DFT results

compound & space group & system & theory & remark & result & experimental value \\
\hline
ordered VCl1.5Br1.5 & - & S-on-Cl substitution in a sheet, 8.33% S & DFT-r2SCAN & doubtful: the cells may differ in a second way, such as a distortion that only some of them made, so their differences needn't come from the stated change & CBM depth below vacuum 5.88 eV & - \\
Cd3F2Br4(100) & I4/mmm & 11.9 Å film & DFT (LDA) & - & VBM depth below vacuum 6.90 eV & - \\
wurtzite AlAs(10-10) & P63mc & 6.9 Å film & SCAN & - & calculated band gap 1.83 eV & bulk AlAs (F-43m): band gap 2.16 eV (approximate) \\
SnSiGe2O8 & P2/m & - & rigid-ion Morse (force field) & - & VRH shear modulus G 133.9 GPa; isotropic Young's modulus in the Voigt–Reuss–Hill (VRH) scheme 344.9 GPa; largest normal-mode wavenumber at the simulation cell's Brillouin-zone center 956.8 1/cm; enthalpy of mixing ΔH_mix from the P2/m end members SnSi3O8 and SnGe3O8 6.584 meV/atom & - \\
GaAl2PAs2 & P3m1 & neutral Al-on-As antisite (next to 1 Al and 3 Ga), 24-atom cell & r2SCAN+D3(BJ) & - & calculated largest Eg near the Fermi energy 0.485 eV; calculated gap between the highest occupied and lowest unoccupied levels 0.000 eV & - \\
orthorhombic perovskite CaRuO3(100) & - & 8.3 Å film & DFT-PBE & - & electronic DOS in a window of about ±0.2 eV centered on the Fermi energy 0.506 states/eV per atom; spin polarization around the Fermi energy -26.29 %; maximum atom-resolved spin moment 1.244 μ_B & - \\
CsCl-type LiPb & - & - & DFT-r2SCAN & - & electronic DOS in a window of about ±0.2 eV centered on the Fermi energy 0.332 states/eV per atom; Fermi velocity averaged over the Fermi surface 14.67 10⁵ m/s & - \\
wurtzite InAs(10-10) & - & 7.5 Å film & DFT-PBEsol & - & average nearest-neighbor distance ⟨dNN⟩ 2.597 angstrom; slab thickness between the outermost nuclei 5.605 angstrom; closest atom–atom distance 2.561 angstrom & - \\
MoSeTe & P63mc & 2D form, 2 layers & DFT-r2SCAN & doubtful & CBM depth below vacuum 4.86 eV & - \\
Y2O3(0001) & R-3c & 5.0 Å film & PBE0@PBE & - & calculated band gap 4.18 eV & bulk Y2O3 (cubic, Ia-3): band gap 5.6 eV \\
zinc-blende GaN & F-43m & In substituting for Ga, 1 in 16 & MACE-MPA-0 (machine-learned potential) & - & substitutional energy 1.38 eV & - \\
HfVS4 & P2/m & - & LDA (VWN) & - & net magnetization 0.15 μB per atom & - \\
ordered W0.5Mo0.5S2 & P-6m2 & neutral interstitial S, under -3% of biaxial strain in the (0001) plane, 24-atom cell & PBE+D3(BJ) & - & largest displacement magnitude among host-lattice atoms 0.940 angstrom & - \\
In2GaAs3(11-20) & P3m1 & 6.3 Å film & DFT-PBEsol & - & surface energy 0.59 J m⁻² & - \\
Ta2Mo & Fmmm & - & PW91 & doubtful: it includes the strain energy of another functional's geometry & E_f -0.07 eV per atom & - \\
Al3NP2 & P3m1 & neutral interstitial Li, 24-atom cell, from the pure elements & PET-OMat-S (machine-learned potential) & - & formation energy E_f -0.56 eV & - \\
SbGaSe2Te & C2/m & - & r2SCAN+D3(BJ) & - & electronic DOS in a window of about ±0.2 eV centered on the Fermi energy 0.278 states/eV per atom & - \\
ordered Ge0.25Si0.75O2 & Cmmm & neutral Si-site vacancy (site 2 of 2), 24-atom cell & DFT-r2SCAN & - & net spin magnetisation per cell 3.968 μ_B; maximum atom-resolved spin moment 0.556 μ_B & - \\
Zr2TiN3 & P2/m & - & DFT-PBE & - & electronic DOS in a window of about ±0.4 eV centered on the Fermi energy 0.394 states/eV per atom & - \\
MgBrI & - & S-on-I substitution in a sheet, 1 in 12 & revPBE+D3(BJ) & - & substitutional energy 1.76 eV & - \\
chalcopyrite CuAlSe2 & I-42d & (110) surface, 5.9 Å film & DFT (LDA) & doubtful: it includes the strain energy of another functional's geometry & surface energy 0.53 J m⁻² & - \\
MgCd3Zn4O8 & Cm & - & PW91 & doubtful: it includes the strain energy of another functional's geometry & E_f -1.46 eV per atom & - \\
Ta3SiC4 & P-43m & - & DFT-PBE & - & cell volume per atom 13.3 Å³/atom & - \\
Fe2B & I4/mcm & (101) surface, 4.8 Å film & DFT (LDA) & - & calculated band gap 0.00 eV & bulk Fe2B (I4/mcm): band gap 0 eV (a metal, no gap) \\
orthorhombic CaCl2 & Pnnm & (001) surface, 8.2 Å film & optB88-vdW & - & surface energy 0.54 J m⁻² & - \\
ordered Mg0.8Zn0.2O & Immm & - & PBEsol+D3(BJ) & - & E_f -2.69 eV per atom & - \\
KMo3S3(0001) & P63/m & 10.9 Å film & DFT-PBE & - & calculated band gap 0.00 eV & - \\
CaHfNP(11-20) & R3m & 7.0 Å film & DFT (LDA) & doubtful: it includes the strain energy of another functional's geometry & surface energy 1.38 J m⁻² & - \\
La3Pt2 & R-3 & - & DFT-PBE & - & electronic DOS in a window of about ±0.4 eV centered on the Fermi energy 0.985 states/eV per atom & - \\
HfTiGe2Si2(110) & F222 & 8.6 Å film & DFT (LDA) & doubtful: it includes the strain energy of another functional's geometry & surface energy 2.16 J m⁻² & - \\
ordered ZnS0.8Te0.2 & I-4m2 & - & DFT-r2SCAN & - & average electron effective mass 0.18 m₀ & - \\
ScIn2AlN4 & Cm & - & DFT-r2SCAN & - & E_f -0.87 eV per atom & - \\